DFT results

Calculations on a two-dimensional (2D) nanosheet of rhombohedral Sb2SeTe2 (space group R3m) (2-layer slab) with HSE06@PBE (remark: doubtful) yield an IP of 5.33 eV.
With PBE, we obtain for the (001) surface of MnP-type ZrTe (space group Pnma) (7.0 Å film) a vacuum work function of 3.82 eV.
With HSE06, we obtain for In substituting for Zr in reidite (ZrSiO4) (space group I41/a) (25% In) (remark: doubtful) a net spin magnetic moment per cell of 0.002 μ_B and a largest single-site spin moment (m_max) of 0.001 μ_B.
Experiment gives the (10-10) surface of ZnO (P63mc) an electron affinity of 4.6 eV (single crystal, (10-10) face, sputtered and annealed, extrapolated to time zero after annealing, ARUPS). Calculations on the ZnO(10-10) surface (8.5 Å thin film) with HSE06@PBE yield a conduction band minimum below the vacuum level of 4.74 eV.